Calculated properties

MoHfSb₄ [Cm, no. 8], arsenic-for-antimony substitution (As_Sb) (next to 3 Hf and 2 Mo), 1 in 32 | HSE06 hybrid DFT | energy of substitution -0.2 eV
AgScP₂O₇ [C2, no. 5], arsenic-for-phosphorus substitution (As_P), 1 in 6 | TPSS (remark: doubtful: it includes the strain energy of another functional's geometry) | energy of substitution 3.9 eV
RhVTa₂ [P4₂/mmc, no. 131], titanium-for-tantalum substitution (Ti_Ta), 1 in 16 | r2SCAN meta-GGA | energy of substitution -0.4 eV
Nb₂CN [P6̄m2, no. 187], silicon-for-carbon substitution (Si_C), 1 in 8 | r2SCAN+SOC | energy of substitution 4.1 eV
In₂Cu₄TiMg [P4/mmm, no. 123], platinum-for-copper substitution (Pt_Cu), 1 in 16 | PET-OMat-S (machine-learned potential) | energy of substitution -1.3 eV
Co₂YP₂ [P4/nmm, no. 129], ruthenium-for-cobalt substitution (Ru_Co) (4-fold site), 1 in 16 | r2SCAN meta-GGA (remark: doubtful) | energy of substitution -0.2 eV
Co4Al3Ge [Pmmm], Mn substituting for Co (next to 8 Al), 1 in 16 | MACE-MPA-0 (machine-learned potential) | energy of substitution 0.7 eV
VRh [P4/mmm], Ge substituting for Rh, 1 in 16 | r2SCAN+rVV10+SOC | energy of substitution -0.2 eV
SnCuMgS₄ [Imma, no. 74], zinc-for-magnesium substitution (Zn_Mg), 1 in 4 | r2SCAN+SOC (remark: doubtful: it includes the strain energy of another functional's geometry) | energy of substitution 1.7 eV
ZnPdMgBa [R3m, no. 160], calcium-for-magnesium substitution (Ca_Mg), 1 in 8 | MS1 (remark: doubtful: it includes the strain energy of another functional's geometry) | energy of substitution 0.7 eV
Ge8SSe5Te2 [Pm], P substituting for Te (site 2 of 2), 1 in 4 | HSE06 hybrid DFT (remark: doubtful: it includes the strain energy of another functional's geometry) | energy of substitution 1.1 eV
Ta7Mo [Pmmm], Nb substituting for Ta (site 4 of 5), 1 in 28 | r2SCAN+SOC (remark: doubtful: it includes the strain energy of another functional's geometry) | energy of substitution 0.0 eV
ordered ZnS₀.₂₅Se₀.₇₅ [P4̄3m, no. 215], arsenic-for-sulfur substitution (As_S), 1 in 4 | DFT-LDA (remark: doubtful: it includes the strain energy of another functional's geometry) | energy of substitution 2.4 eV
GaInS₃ [P6₁, no. 169], iridium-for-indium substitution (Ir_In), 1 in 6 | HSE06 hybrid DFT | energy of substitution 2.0 eV
Cs₂TeO₃ [P3, no. 143], antimony-for-tellurium substitution (Sb_Te), 1 in 6 | HSE06 hybrid DFT (remark: doubtful: it includes the strain energy of another functional's geometry) | energy of substitution 1.0 eV
RuSc₆Te₂ [P31m, no. 157], selenium-for-tellurium substitution (Se_Te), 1 in 6 | optPBE-vdW (remark: doubtful: it includes the strain energy of another functional's geometry) | energy of substitution -0.5 eV
Fe4TiSi3 [P4/mmm], N substituting for Si (site 3 of 3), 1 in 12 | MACE-MPA-0 (machine-learned potential) | energy of substitution 2.6 eV
W₃NbSe₆Te₂ [Pm, no. 6], tantalum-for-tungsten substitution (Ta_W) (site 1 of 3), 1 in 6 | r2SCAN+rVV10+SOC (remark: doubtful: it includes the strain energy of another functional's geometry) | energy of substitution -1.1 eV
VMoSe₄ [Pmma, no. 51], chlorine-for-selenium substitution (Cl_Se) (next to 1 Mo and 2 V), 1 in 16 | SevenNet-0 (machine-learned potential) (remark: doubtful: it includes the strain energy of another functional's geometry) | energy of substitution -0.4 eV
α-SnS [Pnma, no. 62], selenium-for-sulfur substitution (Se_S), 1 in 16 | DFT (PBEsol) (remark: doubtful: it relaxed to a cell whose proportions differ from the given one's by over 8%) | energy of substitution 0.2 eV
Al₄CoSc₂Ge₂ [I4/mmm, no. 139], copper-for-germanium substitution (Cu_Ge), 1 in 8 | r2SCAN+rVV10 | energy of substitution 1.2 eV
Ga₃InPAs₃ [P1, no. 1], tin-for-gallium substitution (Sn_Ga) (next to 3 As and 1 P), 1 in 12 | r2SCAN meta-GGA (remark: doubtful) | energy of substitution 1.5 eV
Zr2BiAs [P63/mmc], Cd substituting for Bi, 1 in 8 | PET-MAD-S 1.6 (machine-learned potential) | energy of substitution 1.5 eV
Sn₂Mn [I4/mcm, no. 140], iridium-for-tin substitution (Ir_Sn), 1 in 16 | r2SCAN meta-GGA (remark: doubtful) | energy of substitution 0.8 eV